Sr₂CuBi (Fm-3m), temperature: 300, bands: hse06, carriers: electrons, doping: 19 by AMSET without the carriers' screening of phonons (r2SCAN's bands fitted to HSE06's, with spin-orbit coupling) => n-type carrier mobility at room temperature computed with AMSET 909 cm²/(V s), μ_e (AMSET, 300 K, second-best axis) 909 cm²/(V s), fraction of electron scattering due to polar phonons in the pure crystal at room temperature 86 %, intrinsic electron–polar-phonon scattering rate at room temperature 10.3 per ps, electron mobility at n = 10¹⁹ cm⁻³ and 300 K (AMSET) 664 cm²/(V s), electrical conductivity at an electron concentration of 10¹⁹ cm⁻³ and 300 K (AMSET) 1065 S/cm
Sr₃Hg₃Sb₄ (I-43d), temperature: 300, bands: hse06, carriers: electrons, doping: 19 by AMSET without the carriers' screening of phonons (r2SCAN's bands fitted to HSE06's, with spin-orbit coupling) => n-type carrier mobility at room temperature computed with AMSET 657 cm²/(V s), μ_e (AMSET, 300 K, second-best axis) 657 cm²/(V s), fraction of electron scattering due to polar phonons in the pure crystal at room temperature 98 %, intrinsic electron–polar-phonon scattering rate at room temperature 16.3 per ps, electron mobility at n = 10¹⁹ cm⁻³ and 300 K (AMSET) 546 cm²/(V s), electrical conductivity at an electron concentration of 10¹⁹ cm⁻³ and 300 K (AMSET) 875 S/cm